InGaZnO4 (indium gallium zinc oxide) [R3m, No. 160], (0001) biaxial strain, ε∥ = +2%, ε⊥ = 0 | PET-OMat-S (machine-learned potential) | E_strain: 9.929 meV/atom | ⟨σ∥⟩ (tension positive): 6.228 GPa
ZrAuIn [F-43m, No. 216], -1.5% isotropic strain within the (111) plane | vdW-DF3-opt2 | E_strain: 6.962 meV/atom | ⟨σ∥⟩ (tension positive): -3.300 GPa
YScInN3 [P3m1, No. 156], -2% isotropic strain within the (0001) plane | PET-OMAD-S (machine-learned potential) | E_strain: 12.77 meV/atom | ⟨σ∥⟩ (tension positive): -8.333 GPa
α-plumbic oxide [Pbcn, No. 60], uniaxial strain ε = -0.5% along [100] | SCAN | E_strain: 0.088 meV/atom | σ (uniaxial, tension positive): -0.446 GPa
SiP [P-3m1], -1% biaxial strain in the (0001) plane | optB88-vdW | E_strain: 2.489 meV/atom | ⟨σ∥⟩ (tension positive): -1.892 GPa
K2Ba2BiSb [P-4m2], -2.25% biaxial strain in the (100) plane, other dimensions held | CHGNet 0.3.0+D3(BJ) (machine-learned potential) | E_strain: 6.350 meV/atom | ⟨σ∥⟩ (tension positive): -1.075 GPa
chalcopyrite magnesium silicon arsenide [I-42d, No. 122], +1.8% shear, axes [001] and [100] | r²SCAN | E_strain: 1.124 meV/atom | shear stress σs: 0.856 GPa
K2NaInI4 [P2/m], +1.5% uniaxial strain along [010] | mBEEF | E_strain: 0.514 meV/atom | σ (uniaxial, tension positive): 0.263 GPa